Q: What does r²SCAN+rVV10 give for CoCp2 adsorbed on hydroxylated monoclinic HfO2(001), with 7.6 bridging OH per nm² (coverage 0.95 per nm², intact)?
A: The shortest bond from adsorbate H to surface Hf is 2.60 Å, the maximum change in Co–C bond length upon adsorption is -0.051 Å and the largest change in C-C bond length on adsorption is 0.026 Å.